Calculated properties

Q: What does DFT (LDA) give for tetragonal OsTa4 in #87?
A: The density of electronic states g(E) within roughly 0.2 eV on either side of the Fermi level is 0.592 states/eV per atom.

Task: estimate the AK13 result for monoclinic Zn2Sb2O7 in #12 (under uniaxial strain of -1.2% in the [001] direction).
Answer: electron effective mass 0.38 m₀

Q: What does GFN1-xTB (tight binding) give for hexagonal MoW2Se6 in #187 (remark: doubtful: it relaxed to a cell whose proportions differ from the given one's by over 8%)?
A: The electron effective mass is 1.07 m₀.

Q: What does DFT (LDA) give for TaSn3Se6Te2 in P-6m2?
A: The computed bandgap is 0.00 eV.

Task: estimate the hybrid DFT (HSE06) result for orthorhombic Ga2BPAs2 in #44.
Answer: computed lowest direct band-gap energy E_dir 1.365 eV

Q: What does hybrid DFT (HSE06) give for M-type lutetium tantalate in #15 (-0.5% equibiaxial strain in (001))?
A: The lattice parameter a is 6.888 Å, the cell parameter along the b axis is 10.82 Å, the lattice constant c is 5.030 Å, the theoretical density is 9.778 g/cm3, the mean NN distance is 1.955 Å and the shortest O–neighbor distance in the first coordination shell is 1.860 Å.
Experiment gives unstrained LuTaO4 (phase not stated) a density of 9.75 g/cm³.

Task: estimate the DFT (r2SCAN) result for ScInS2 in P63/mmc (+0.5% biaxial strain in the (10-10) plane).
Answer: hole effective mass (harmonic mean over directions) 0.303 m₀, strain energy 0.392 meV/atom and average of the two in-plane principal stresses (tension taken as positive) 0.554 GPa

Q: What does OFR2 give for trigonal ZrTaCSn in #156?
A: The formation energy is -0.65 eV per atom.

Task: estimate the DFT (r2SCAN) result for triclinic AgNCO in #2 (remark: doubtful: it includes the strain energy of another functional's geometry).
Answer: energy relative to the Cmcm ordering 13.42 meV/atom

Task: estimate the M06-SX result for hexagonal sodium carbonate (-1% equibiaxial strain in (0001)).
Answer: computed lowest direct band-gap energy E_dir 5.270 eV

Q: What does DFT (PBEsol) give for AlB2-type zirconium diboride (under uniaxial strain of +1% in the [0001] direction)?
A: The density of electronic states g(E) within roughly 0.2 eV on either side of the Fermi level is 0.106 states/eV per atom, the strain energy is 1.230 meV/atom and the uniaxial normal stress (compression negative) is 3.965 GPa.

Task: estimate the PET-OMat-S (machine-learned potential) result for NbNi2 in I4/mmm.
Answer: modulus of rigidity (Hill average) 62.03 GPa, E_VRH 168.0 GPa, C11 232.5 GPa, C12 203.0 GPa, C13 125.6 GPa and C33 361.9 GPa

Task: estimate the WC result for tetragonal Ir2SrSi2 in #139.
Answer: density of electronic states g(E) within roughly 0.2 eV on either side of the Fermi level 0.276 states/eV per atom

Task: estimate the DFT (PBEsol) result for hexagonal GaNaAsH in #186.
Answer: hole effective mass (harmonic mean over directions) 0.191 m₀ and median of the energy distribution of optical transitions 3.881 eV

Q: What does hybrid DFT (HSE06) give for monoclinic CoMoNb in #8 (at 5 GPa)?
A: The computed bandgap is 0.00 eV.

Task: estimate the BEEF-vdW result for Pb6SiGeO2 in P4/mmm (remark: without LO-TO splitting).
Answer: highest-frequency Γ mode without LO–TO splitting 330 cm^-1

Q: What does HISS give for GaAlSb2 in P3m1?
A: The computed lowest direct band-gap energy E_dir is 1.159 eV and the hole effective mass (harmonic mean over directions) is 0.174 m₀.

Q: What does hybrid DFT (HSE06) give for CoPdB2 in Pmc21?
A: The computed bandgap is 0.00 eV.

Q: What does hybrid DFT (HSE06) give for tetragonal Al2CoNi2MnTi2 in #115?
A: The volume per atom is 12.3 Å^3/atom.

Q: What does DFT (PBEsol) give for orthorhombic sodium tetraselenophosphate (Na3PSe4) in #31 (lattice fixed to that of Ag3PSe4)?
A: The Debye temperature from elastic wave velocities is 152.5 K.

Task: estimate the MACE-MPA-0 (machine-learned potential) result for monoclinic BaSbAs in #11 (under uniaxial strain of -0.5% in the [001] direction).
Answer: strain energy 0.126 meV/atom and uniaxial normal stress (compression negative) -0.218 GPa

Task: estimate the DFT (PBEsol) result for a two-dimensional (2D) nanosheet of CrCoS2Br2 (uniaxial ε = +1% along the shortest lattice translation).
Answer: lattice parameter a 3.443 Å, cell parameter along the b axis 9.001 Å, mean NN distance 2.314 Å, vertical height h between the lowest and highest atoms 5.720 Å, shortest S–neighbor distance in the first coordination shell 2.204 Å and first-shell S bond distance (max.) 2.391 Å

Q: What does HSEsol give for orthorhombic W3NbS4Se4 in #44?
A: The density of electronic states g(E) within roughly 0.4 eV on either side of the Fermi level is 0.229 states/eV per atom.

Task: estimate the mBEEF result for hexagonal manganese selenide (MnSe) in #194 (parallel spins) (remark: doubtful: it relaxed to a cell whose proportions differ from the given one's by over 8%).
Answer: max. atomic spin moment ms 4.531 μ_B